DFT results

| Compound | Space group | System | Method | Remark | Result | lab value |
|---|---|---|---|---|---|---|
| CaFeO2(110) surface | P-421m, #113 | - | HSE06, as a correction to r2SCAN | about 2.1 eV less on a face of like energy | electron affinity χ calculated with HSE06 3.42 eV; HSE06 depth of the valence band maximum below the vacuum level 5.85 eV | - |
| monoclinic BiScO3(111) surface | - | - | HSE06, as a correction to r2SCAN | - | electron affinity χ calculated with HSE06 2.01 eV; HSE06 depth of the valence band maximum below the vacuum level 6.01 eV | - |
| CaDy2Te4 | P2/m | (111) surface | HSE06, as a correction to r2SCAN | 4f levels left out | electron affinity χ calculated with HSE06 3.95 eV; IP (HSE06, most stable facet) 5.17 eV | - |
| Ba2ZnTeO6(111) surface | Fm-3m, #225 | - | HSE06, as a correction to r2SCAN | - | electron affinity χ calculated with HSE06 2.99 eV; HSE06 depth of the valence band maximum below the vacuum level 5.74 eV | - |
| InAlO3(10-10) surface | P63/mmc, #194 | - | HSE06, as a correction to r2SCAN | - | electron affinity χ calculated with HSE06 2.86 eV; HSE06 depth of the valence band maximum below the vacuum level 6.96 eV | - |
| Ba2CaTeO6(100) surface | Fm-3m, #225 | - | HSE06, as a correction to r2SCAN | from the mean of two faces 0.9 eV apart; about 1.5 eV less on a face of like energy | electron affinity χ calculated with HSE06 0.50 eV; HSE06 depth of the valence band maximum below the vacuum level 5.85 eV | - |
| MgInBr3(001) surface | Pnma, #62 | - | HSE06, as a correction to r2SCAN | - | electron affinity χ calculated with HSE06 3.43 eV; IP (HSE06, most stable facet) 6.08 eV | - |
| CaAs2O6 | P-31m | (10-11) surface | HSE06, as a correction to r2SCAN | - | electron affinity χ calculated with HSE06 3.27 eV; IP (HSE06, most stable facet) 9.13 eV | - |
| LaYO2(O2) | Cm, #8 | (11-1) slab | HSE06, as a correction to r2SCAN | - | electron affinity χ calculated with HSE06 0.82 eV; IP (HSE06, most stable facet) 6.25 eV | - |
| Ca3Ga3TaSi2O14 | P321 | (10-10) surface | HSE06, as a correction to r2SCAN | - | electron affinity χ calculated with HSE06 2.94 eV; HSE06 depth of the valence band maximum below the vacuum level 8.79 eV | - |
| GdNbO4(010) surface | C2/c, #15 | - | HSE06, as a correction to r2SCAN | - | electron affinity χ calculated with HSE06 3.06 eV; HSE06 depth of the valence band maximum below the vacuum level 8.31 eV | - |
| Ca3MgTe4(201) surface | Cmmm, #65 | - | HSE06, as a correction to r2SCAN | about 0.5 eV more on a face of like energy | electron affinity χ calculated with HSE06 2.71 eV; IP (HSE06, most stable facet) 4.93 eV | - |
| LaLuO3(100) surface | Pnma, #62 | - | HSE06, as a correction to r2SCAN | - | electron affinity χ calculated with HSE06 0.11 eV; IP (HSE06, most stable facet) 6.48 eV | - |
| hexagonal La2O3(01-11) surface | - | - | HSE06, as a correction to r2SCAN | - | electron affinity χ calculated with HSE06 0.63 eV; HSE06 depth of the valence band maximum below the vacuum level 5.91 eV | La2O3 (P-3m1): electron affinity 1.9 eV |
| CdAlSbTe(11-20) surface | R3m, #160 | - | HSE06, as a correction to r2SCAN | - | electron affinity χ calculated with HSE06 3.67 eV; IP (HSE06, most stable facet) 5.37 eV | - |
| ZnSiO3(100) surface | Cmme, #67 | - | HSE06, as a correction to r2SCAN | - | electron affinity χ calculated with HSE06 2.36 eV; IP (HSE06, most stable facet) 7.74 eV | - |
| Mg2ZnTe3(010) surface | Cc, #9 | - | HSE06, as a correction to r2SCAN | - | electron affinity χ calculated with HSE06 3.34 eV; IP (HSE06, most stable facet) 6.19 eV | - |
| Cu2InAlSe2S2 | P1 | (100) surface | HSE06, as a correction to r2SCAN | - | electron affinity χ calculated with HSE06 4.18 eV; IP (HSE06, most stable facet) 5.95 eV | - |
| NaGaO2(100) surface | Pna21, #33 | - | HSE06, as a correction to r2SCAN | - | electron affinity χ calculated with HSE06 2.54 eV; IP (HSE06, most stable facet) 7.20 eV | - |
| Ba(IO3)2(110) surface | C2/c, #15 | - | HSE06, as a correction to r2SCAN | about 0.7 eV more on a face of like energy | electron affinity χ calculated with HSE06 2.01 eV; IP (HSE06, most stable facet) 7.11 eV | - |
| Nd6OsO12 | R-3 | (0001) surface | HSE06, as a correction to r2SCAN | 4f levels left out | electron affinity χ calculated with HSE06 4.04 eV; HSE06 depth of the valence band maximum below the vacuum level 5.47 eV | - |
| Sc2GeO5(100) surface | C2/c, #15 | - | HSE06, as a correction to r2SCAN | about 0.8 eV more on a face of like energy | electron affinity χ calculated with HSE06 1.45 eV; HSE06 depth of the valence band maximum below the vacuum level 7.66 eV | - |
| ScTaO4(010) surface | C2/c, #15 | - | HSE06, as a correction to r2SCAN | - | electron affinity χ calculated with HSE06 3.75 eV; HSE06 depth of the valence band maximum below the vacuum level 9.18 eV | - |